Simulation summary

According to r²SCAN+SOC, CrCs2F6In (Fm-3m, #225) has an orbital moment μL of Cr with magnetisation parallel to [1 1 −1] of -0.026 μ_B and an orbital moment μL of Cr with magnetisation parallel to [1 −1 0] of -0.026 μ_B.
At the r²SCAN level, Mn2Al5 (P63/mmc) shows a C11 of 193 GPa, a C12 of 63.1 GPa, a C13 of 52.9 GPa, a C33 of 207 GPa and a C44 of 84.2 GPa.
At the r²SCAN level, AgAuCuPt (P4mm, #99) shows an average QTAIM atomic volume of Pt of 17.7 Å3, an average QTAIM atomic volume of Cu of 10.4 Å3, an average QTAIM atomic volume of Ag of 15.2 Å3 and an average QTAIM atomic volume of Au of 18.1 Å3.
According to r²SCAN, Cs2EuV4O12 (P4/mmm) has a Vzz(Cs) of -5.10 ×10²¹ V/m², an EFG asymmetry (Cs) of 0.68, an absolute value of the nuclear quadrupole coupling constant of cesium of 0.423 MHz, a highest pure quadrupole resonance frequency of cesium of 0.086 MHz, a Vzz(V) of -3.78 ×10²¹ V/m² and an EFG asymmetry (V) of 0.95.
According to r²SCAN, MnSb5Zr10 (I422, #97) has a Zr 4d orbital occupancy per atom of 3.2, a Zr 4d-band center vs. EF (occupied states) of -1.73 eV, a Mn 3d orbital occupancy per atom of 5.5, a Mn 3d-band center vs. EF (occupied states) of -2.84 eV, a Sb 5s orbital occupancy per atom of 1.5 and a Sb 5s-band center vs. EF (occupied states) of -10.32 eV.
According to r²SCAN, Nb5Sb4 (I4/m, #87) has a product of resistivity and electron mean free path along the least favourable axis of 31.2 ×10⁻¹⁶ Ω m².
According to r²SCAN, Mo4Nb5Rh (P4/mmm, #123) has a Nb 4d orbital occupancy per atom of 4.1, a Nb 4d-band center vs. EF (occupied states) of -2.41 eV, a Mo 4d orbital occupancy per atom of 5.3, a Mo 4d-band center vs. EF (occupied states) of -2.15 eV, a Rh 4d orbital occupancy per atom of 8.2 and a Rh 4d-band center vs. EF (occupied states) of -3.36 eV.
According to HSE06, Br6In3NaTl2 (C2/m, #12) has a calculated energy gap of 2.4 eV.
At the r²SCAN level, Cr2Li3PuSe6 (C2/m, #12) shows a site-resolved magnetic moment (Cr) of 3.03 μ_B and a site-resolved magnetic moment (Pu) of 4.77 μ_B.
According to r²SCAN, AlB2-type B2Zr (P6/mmm, #191) has a partial DOS of Zr 4d states at EF per eV and Zr atom of 0.20 and a partial DOS of B 2p states at EF per eV and B atom of 0.034.
At the r²SCAN shifted to the HSE06 gap level, PdAu2F8 (P21/c) shows a long-wavelength index of refraction of 1.84, an ε∞ of 3.39, a n(589 nm) of 1.91, a Δn(λ → ∞) of 0.326, an optical birefringence at 589 nm of 0.380 and an Abbe value of 14.
At the r²SCAN+rVV10 level, C4H8ClF2NO2 (P21/c, #14) shows a mean atoms-in-molecules (AIM) charge on C of 0.78 e, a mean atoms-in-molecules (AIM) charge on H of 0.33 e, a mean atoms-in-molecules (AIM) charge on O of -1.24 e, a mean atoms-in-molecules (AIM) charge on N of -1.14 e, a mean atoms-in-molecules (AIM) charge on Cl of -0.76 e and a mean atoms-in-molecules (AIM) charge on F of -0.68 e.
According to r²SCAN, LiPaNSe (R-3m) has a cell volume per atom of 18 Å3/atom.
At the r²SCAN level, tetragonal Al3CePd shows a slope of ln(magnetic moment) vs. ln(volume) of 1.19 and an inverse volume compressibility of 86.7 GPa.
At the r²SCAN level, Co3S2Se2V (Cmm2, #35) shows a density-of-states mass of conduction electrons of 5.4 m₀, an effective conduction band density of states (300 K) of 3.2e+20 cm^-3, an energy of the next same-spin conduction band above the lowest conduction band of 0.14 eV, a hole effective mass mp* of 3.7 m₀, a density of states effective mass of holes of 5.0 m₀ and an effective density of states in the valence band at 300 K of 2.8e+20 cm^-3.
According to r²SCAN, BaO4RuSr (I4mm, #107) has a shear modulus G of 67.3 GPa, an E-modulus of 173 GPa, a Poisson's ratio (μ) of 0.28, a calculated density of 6.37 g/cm3, an inverse volume compressibility of 131 GPa and a universal anisotropy of 0.32.
According to r²SCAN, OPdTi2Zr (I4/mcm, #140) has a C11 of 275 GPa, a C12 of 140 GPa, a C13 of 111 GPa, a C33 of 278 GPa, a C44 of 44.5 GPa and a C66 of 87.7 GPa.
According to HSE06, Fe5O24P6Sn (R3, #146) has a calculated minimum direct band gap of 1.28 eV and a calculated SOC-corrected band gap of 1.23 eV.
According to r²SCAN, As3P2SbSc6 (C2/m, #12) has a shear modulus G of 57.9 GPa, an E-modulus of 143 GPa, a Poisson's ratio (μ) of 0.24, a calculated density of 4.53 g/cm3, an inverse volume compressibility of 90.2 GPa and a universal anisotropy of 0.45.
According to r²SCAN, NiPdRh (I4mm, #107) has an average QTAIM atomic volume of Ni of 10.5 Å3, an average QTAIM atomic volume of Rh of 14.5 Å3 and an average QTAIM atomic volume of Pd of 14.8 Å3.
At the r²SCAN level, As2C2CrTi3 (P3m1, #156) shows a slope of ln(magnetic moment) vs. ln(volume) of 2.33 and an inverse volume compressibility of 166 GPa.
At the r²SCAN level, CSc2Y2 (P-3m1, #164) shows a product of resistivity and electron mean free path along the least favourable axis of 169 ×10⁻¹⁶ Ω m².
At the r²SCAN level, O6PdTeTl (P-31c, #163) shows an average QTAIM atomic volume of Tl of 18.2 Å3, an average QTAIM atomic volume of Pd of 11.5 Å3, an average QTAIM atomic volume of Te of 9.1 Å3 and an average QTAIM atomic volume of O of 13.2 Å3.
According to r²SCAN, Fr2HgF4 (I4/mmm) has an incompressibility of 32 GPa.
At the r²SCAN level, Sc6RhZn2 (Immm) shows an unscreened free-carrier plasma energy ħω_p of 1.64 eV, a lowest of the three principal unscreened plasma energies of 1.39 eV, an energy of the lowest-lying plasmon of 12.99 eV, a Q_LSP (−ε′/ε″) at 633 nm of 0.15, an absorptance averaged over the solar spectrum in the opaque limit of 43 % and a fraction of daylight transmitted by a 10-nm-thick film of 27 %.
At the r²SCAN+rVV10 level, C13H12BrF3O2 (P21) shows an energy above hull (E_hull) of 236 meV atom⁻¹, a cohesive energy of 4.83 eV atom⁻¹ and a calculated density of 1.78 g/cm3.
At the r²SCAN level, AuMgYb (Pnma, #62) shows a heat of formation of -0.7 eV atom⁻¹.
At the r²SCAN level, La2Pd3Si4Zn (P-4m2, #115) shows a C11 of 204 GPa, a C12 of 62.0 GPa, a C13 of 93.1 GPa, a C33 of 182 GPa, a C44 of 71.6 GPa and a C66 of 41.4 GPa.
At the r²SCAN level, GaNiRhTi (I-4m2, #119) shows a nearest-neighbour Ni–Ga distance of 2.62 Å, a nearest-neighbour Ti–Ni distance of 2.62 Å and a nearest-neighbour Ti–Rh distance of 2.62 Å.
At the r²SCAN+U level, CuRhAsO6 (Cc) shows an average QTAIM atomic volume of Cu of 9.3 Å3, an average QTAIM atomic volume of Rh of 10.3 Å3, an average QTAIM atomic volume of As of 5.9 Å3 and an average QTAIM atomic volume of O of 11.2 Å3.
According to r²SCAN, BaIrSr6 (C2/c, #15) has a spontaneous magnetization of 0.017 T and a spin polarization at EF of 11 %.
According to r²SCAN, CaGe6Na2O14 (C2, #5) has an average QTAIM atomic volume of Na of 8.9 Å3, an average QTAIM atomic volume of Ca of 12.0 Å3, an average QTAIM atomic volume of Ge of 7.3 Å3 and an average QTAIM atomic volume of O of 14.8 Å3.